Computed values

## Pa3ZrS4 (space group Pm-3m, no. 221)
PBEsol, fully quasi-harmonic results
full-QHA αV/3 at 300 K (PBEsol): 7.9 ppm/°C